DFT-r2SCAN run on a-InGaO (In:Ga = 1:1), O atom (bonded to 1 In and 2 Ga; 2.92 Å from the defect) at interstitial H (charge +1; as a hydroxyl; nearest metals In at 2.5 Å, In at 2.6 Å, In at 2.7 Å, Ga at 2.8 Å and Ga at 2.8 Å) (remark: not checked against measurements; a learned potential made the glass; includes a lasting rearrangement of the glass; without the cell's charged background, about 0.2 eV higher per unit of positive charge; with the core hole its sign may differ) finished: initial-state O 1s binding-energy shift (relative to its element's mean in the defect-free film) = 0.05 eV, initial-state O 1s binding-energy shift (relative to the same atom without the defect) = 0.03 eV
DFT-r2SCAN run on amorphous In-Ga oxide (In:Ga = 1:2), O atom (bonded to 2 In and 1 Ga; 2.93 Å from the defect) at interstitial H (charge -1; as a hydroxyl; nearest metals Ga at 2.4 Å, Ga at 2.5 Å, Ga at 2.8 Å, In at 2.9 Å and In at 3.2 Å) (remark: not checked against measurements; a learned potential made the glass; metals trap two of the electrons, and in HSE06 such forms are almost never as stable as charge +1; includes a lasting rearrangement of the glass; without the cell's charged background, about 0.2 eV higher per unit of positive charge; with the core hole its sign may differ) finished: initial-state O 1s binding-energy shift (relative to its element's mean in the defect-free film) = -0.15 eV, initial-state O 1s binding-energy shift (relative to the same atom without the defect) = -0.11 eV
DFT-r2SCAN run on a-GaZnO (Ga:Zn = 1:1), O atom (neighbours Ga at 1.90 Å (which has 4 O), Zn at 1.95 Å (5 O), Zn at 1.96 Å (4 O); 2.51 Å from the defect) at interstitial H (charge -1; as H on metal; nearest metals Zn at 1.6 Å, Ga at 1.8 Å, Zn at 2.4 Å, Ga at 3.0 Å and Zn at 3.1 Å) (remark: not checked against measurements; a learned potential made the glass; usually not the lowest form at this charge; without the cell's charged background, about 0.2 eV higher per unit of positive charge; with the core hole its sign may differ) finished: initial-state O 1s binding-energy shift (relative to its element's mean in the defect-free film) = -0.56 eV, initial-state O 1s binding-energy shift (relative to the same atom without the defect) = -0.78 eV
DFT-r2SCAN run on amorphous In-Ga-Zn oxide (In:Ga:Zn = 2:3:1), O atom (bonded to 2 In and 1 Ga; 2.88 Å from the defect) at interstitial H (charge -1; as H on metal; nearest metals In at 1.8 Å, In at 2.1 Å, Ga at 2.7 Å, Ga at 2.8 Å and In at 3.2 Å) (remark: not checked against measurements; a learned potential made the glass; the structure isn't a minimum in HSE06; usually not the lowest form at this charge; includes a lasting rearrangement of the glass; without the cell's charged background, about 0.2 eV higher per unit of positive charge; with the core hole its sign may differ) finished: initial-state O 1s binding-energy shift (relative to its element's mean in the defect-free film) = 0.01 eV, initial-state O 1s binding-energy shift (relative to the same atom without the defect) = 0.02 eV
DFT-r2SCAN run on amorphous Ga2O3, O atom (bonded to 3 Ga; 3.67 Å from the defect) at an O vacancy (charge +2; the missing O was bonded to 3 Ga; nearest metals Ga at 1.9 Å, Ga at 1.9 Å, Ga at 2.0 Å, Ga at 3.1 Å and Ga at 3.2 Å) (remark: not checked against measurements; a learned potential made the glass; without the cell's charged background, about 0.2 eV higher per unit of positive charge; with the core hole its sign may differ) finished: initial-state O 1s binding-energy shift (relative to its element's mean in the defect-free film) = 0.39 eV, initial-state O 1s binding-energy shift (relative to the same atom without the defect) = -0.03 eV
DFT-r2SCAN run on In-Ga-Zn oxide (amorphous, 3:2:1 metal atomic ratio), O atom (bonded to 3 In and 1 Zn; 2.54 Å from the defect) at an O vacancy holding one H (charge -1; as H on metal; the missing O was bonded to 2 In and 1 Ga; nearest metals Ga at 1.7 Å, In at 1.8 Å, In at 2.2 Å, Ga at 3.1 Å and Ga at 3.4 Å) (remark: not checked against measurements; a learned potential made the glass; it may ionize in a larger cell; metals trap two of the electrons, and in HSE06 such forms are almost never as stable as charge +1; without the cell's charged background, about 0.2 eV higher per unit of positive charge; with the core hole its sign may differ) finished: initial-state O 1s binding-energy shift (relative to its element's mean in the defect-free film) = -0.31 eV, initial-state O 1s binding-energy shift (relative to the same atom without the defect) = -0.06 eV
DFT-r2SCAN run on amorphous In-Ga oxide (In:Ga = 1:5), O atom (bonded to 1 In and 2 Ga; 3.41 Å from the defect) at interstitial H (charge +1; as a hydroxyl; nearest metals Ga at 2.3 Å, Ga at 2.5 Å, Ga at 2.6 Å, Ga at 3.0 Å and Ga at 3.2 Å) (remark: not checked against measurements; a learned potential made the glass; without the cell's charged background, about 0.2 eV higher per unit of positive charge; with the core hole its sign may differ) finished: initial-state O 1s binding-energy shift (relative to its element's mean in the defect-free film) = 0.11 eV, initial-state O 1s binding-energy shift (relative to the same atom without the defect) = 0.04 eV
DFT-r2SCAN run on a-GaZnO (Ga:Zn = 5:1), O atom (bonded to 3 Ga; 2.96 Å from the defect) at an O vacancy (charge +2; the missing O was bonded to 3 Ga; nearest metals Ga at 1.9 Å, Ga at 2.6 Å, Ga at 2.8 Å, Ga at 3.0 Å and Ga at 3.0 Å) (remark: not checked against measurements; a learned potential made the glass; includes a lasting rearrangement of the glass; without the cell's charged background, about 0.2 eV higher per unit of positive charge; with the core hole its sign may differ) finished: initial-state O 1s binding-energy shift (relative to its element's mean in the defect-free film) = 0.33 eV, initial-state O 1s binding-energy shift (relative to the same atom without the defect) = -0.14 eV
DFT-r2SCAN run on a-InGaZnO4 at a low density of 5.53 g/cm³, O atom (bonded to 2 In and 1 Ga; 3.16 Å from the defect) at two interstitial H from a split H2 (charge 0; as one H on metal and a hydroxyl; the metals nearest to either H are Zn at 1.6 Å, Ga at 2.4 Å, Zn at 2.5 Å, Ga at 2.6 Å and Zn at 2.7 Å) (remark: not checked against measurements; a learned potential made the glass; with the core hole its sign may differ) finished: initial-state O 1s binding-energy shift (relative to its element's mean in the defect-free film) = -0.22 eV, initial-state O 1s binding-energy shift (relative to the same atom without the defect) = 0.17 eV
DFT-r2SCAN run on In-Ga-Zn oxide (amorphous, 4:1:1 metal atomic ratio), O atom (bonded to 4 In; 2.74 Å from the defect) at interstitial H (charge -1; as H on metal; nearest metals Zn at 1.7 Å, In at 1.9 Å, In at 3.1 Å, Zn at 3.2 Å and In at 3.2 Å) (remark: not checked against measurements; a learned potential made the glass; usually not the lowest form at this charge; without the cell's charged background, about 0.2 eV higher per unit of positive charge; with the core hole its sign may differ) finished: initial-state O 1s binding-energy shift (relative to its element's mean in the defect-free film) = -0.03 eV, initial-state O 1s binding-energy shift (relative to the same atom without the defect) = -0.19 eV
DFT-r2SCAN run on a-InGaO (In:Ga = 3:1), O atom (bonded to 4 In; 2.86 Å from the defect) at an O vacancy (charge 0; the missing O was bonded to 3 In and 1 Ga; nearest metals In at 1.5 Å, In at 2.4 Å, Ga at 2.5 Å, In at 2.6 Å and In at 2.8 Å) (remark: not checked against measurements; a learned potential made the glass; it may ionize in a larger cell; includes a lasting rearrangement of the glass; with the core hole its sign may differ) finished: initial-state O 1s binding-energy shift (relative to its element's mean in the defect-free film) = -0.02 eV, initial-state O 1s binding-energy shift (relative to the same atom without the defect) = 0.29 eV
DFT-r2SCAN run on a-InGaO (In:Ga = 2:1), O atom (bonded to 2 In and 1 Ga; 2.65 Å from the defect) at interstitial H (charge -1; as H on metal; nearest metals Ga at 1.5 Å, In at 2.5 Å, Ga at 2.6 Å, Ga at 3.1 Å and In at 3.4 Å) (remark: not checked against measurements; a learned potential made the glass; usually not the lowest form at this charge; includes a lasting rearrangement of the glass; without the cell's charged background, about 0.2 eV higher per unit of positive charge; with the core hole its sign may differ) finished: initial-state O 1s binding-energy shift (relative to its element's mean in the defect-free film) = -0.13 eV, initial-state O 1s binding-energy shift (relative to the same atom without the defect) = 0.18 eV
DFT-r2SCAN run on In-Ga-Zn oxide (amorphous, 1:4:1 metal atomic ratio), O atom (bonded to 1 Ga and 2 Zn; 1.68 Å from the defect) at interstitial H (charge -1; as a hydroxyl; nearest metals Ga at 2.4 Å, Zn at 2.5 Å, Ga at 2.8 Å, In at 2.8 Å and Zn at 3.0 Å) (remark: not checked against measurements; a learned potential made the glass; metals trap two of the electrons, and in HSE06 such forms are almost never as stable as charge +1; without the cell's charged background, about 0.2 eV higher per unit of positive charge; with the core hole its sign may differ) finished: initial-state O 1s binding-energy shift (relative to its element's mean in the defect-free film) = -0.04 eV, initial-state O 1s binding-energy shift (relative to the same atom without the defect) = 0.32 eV
DFT-r2SCAN run on In2O3 with an amorphous structure, O atom (bonded to 4 In; to 3 In without the defect; 3.64 Å from the defect) at an O vacancy with one H 2.6 Å away (charge -1; as H on metal; the missing O was bonded to 4 In; the metals nearest to the vacant site are In at 1.8 Å, In at 2.1 Å, In at 2.3 Å, In at 3.0 Å and In at 3.9 Å) (remark: not checked against measurements; a learned potential made the glass; it may ionize in a larger cell; metals trap two of the electrons, and in HSE06 such forms are almost never as stable as charge +1; without the cell's charged background, about 0.2 eV higher per unit of positive charge; with the core hole its sign may differ) finished: initial-state O 1s binding-energy shift (relative to its element's mean in the defect-free film) = -0.25 eV, initial-state O 1s binding-energy shift (relative to the same atom without the defect) = 0.16 eV
DFT-r2SCAN run on a-InZnO (In:Zn = 2:1), O atom (bonded to 2 In and 1 Zn; 3.63 Å from the defect) at interstitial H (charge -1; as a hydroxyl; nearest metals Zn at 2.5 Å, Zn at 2.7 Å, In at 2.7 Å, In at 3.0 Å and In at 3.0 Å) (remark: not checked against measurements; a learned potential made the glass; the structure isn't a minimum in HSE06; it may ionize in a larger cell; metals trap two of the electrons, and in HSE06 such forms are almost never as stable as charge +1; includes a lasting rearrangement of the glass; without the cell's charged background, about 0.2 eV higher per unit of positive charge; with the core hole its sign may differ) finished: initial-state O 1s binding-energy shift (relative to its element's mean in the defect-free film) = -0.06 eV, initial-state O 1s binding-energy shift (relative to the same atom without the defect) = -0.01 eV
DFT-r2SCAN run on a-GaZnO (Ga:Zn = 2:1), O atom (bonded to 2 Ga and 1 Zn; 3.92 Å from the defect) at an O vacancy holding two H (charge 0; as two H on metals; the missing O was bonded to 2 Ga and 1 Zn; nearest metals Ga at 1.7 Å, Ga at 1.9 Å, Zn at 2.0 Å, Zn at 3.0 Å and Ga at 3.1 Å) (remark: not checked against measurements; a learned potential made the glass; with the core hole its sign may differ) finished: initial-state O 1s binding-energy shift (relative to its element's mean in the defect-free film) = 0.17 eV, initial-state O 1s binding-energy shift (relative to the same atom without the defect) = -0.07 eV
DFT-r2SCAN run on In-Ga-Zn oxide (amorphous, 1:1:2 metal atomic ratio), O atom (bonded to 1 In, 1 Ga and 1 Zn; 2.75 Å from the defect) at an O vacancy (charge +2; the missing O was bonded to 1 Ga and 3 Zn; nearest metals Zn at 2.2 Å, Zn at 2.3 Å, Zn at 2.3 Å, Ga at 2.7 Å and Zn at 3.2 Å) (remark: not checked against measurements; a learned potential made the glass; without the cell's charged background, about 0.2 eV higher per unit of positive charge; with the core hole its sign may differ) finished: initial-state O 1s binding-energy shift (relative to its element's mean in the defect-free film) = 0.05 eV, initial-state O 1s binding-energy shift (relative to the same atom without the defect) = 0.43 eV
DFT-r2SCAN run on amorphous In-Zn oxide (In:Zn = 1:5), O atom (bonded to 2 In and 1 Zn; to 2 In and 2 Zn without the defect; 2.31 Å from the defect) at an O vacancy (charge 0; the missing O was bonded to 2 In and 2 Zn; nearest metals In at 1.2 Å, Zn at 2.0 Å, In at 2.5 Å, Zn at 2.7 Å and Zn at 3.6 Å) (remark: not checked against measurements; a learned potential made the glass; with the core hole its sign may differ) finished: initial-state O 1s binding-energy shift (relative to its element's mean in the defect-free film) = 0.15 eV, initial-state O 1s binding-energy shift (relative to the same atom without the defect) = 0.07 eV
DFT-r2SCAN run on In-Ga-Zn oxide (amorphous, 2:1:3 metal atomic ratio), O atom (bonded to 4 In; 2.91 Å from the defect) at interstitial H (charge +1; as a hydroxyl; nearest metals Zn at 2.4 Å, Zn at 2.4 Å, In at 2.5 Å, In at 2.6 Å and In at 2.7 Å) (remark: not checked against measurements; a learned potential made the glass; without the cell's charged background, about 0.2 eV higher per unit of positive charge; with the core hole its sign may differ) finished: initial-state O 1s binding-energy shift (relative to its element's mean in the defect-free film) = -0.31 eV, initial-state O 1s binding-energy shift (relative to the same atom without the defect) = 0.08 eV
DFT-r2SCAN run on a-InZnO (In:Zn = 5:1), O atom (bonded to 3 In and 1 Zn; 3.02 Å from the defect) at an O vacancy holding one H (charge +1; as H on metal; the missing O was bonded to 2 In and 1 Zn; nearest metals Zn at 1.9 Å, In at 2.2 Å, In at 2.6 Å, Zn at 2.7 Å and In at 3.3 Å) (remark: not checked against measurements; a learned potential made the glass; includes a lasting rearrangement of the glass; without the cell's charged background, about 0.2 eV higher per unit of positive charge; with the core hole its sign may differ) finished: initial-state O 1s binding-energy shift (relative to its element's mean in the defect-free film) = -0.13 eV, initial-state O 1s binding-energy shift (relative to the same atom without the defect) = 0.34 eV